According to r²SCAN, a Fe dopant on a Ta site in LiNbO3-type LiTaO3 has a Bader charge of the Fe atom (defect charge +5) of 1.92 e, a Bader charge of the Fe atom (defect charge +4) of 1.91 e, a Bader charge of the Fe atom (defect charge +2) of 2.01 e, a Bader charge of the Fe atom (defect charge +1) of 2.00 e, a Bader charge of the Fe atom (defect charge 0) of 2.00 e and a Bader charge of the Fe atom (defect charge -2) of 1.90 e.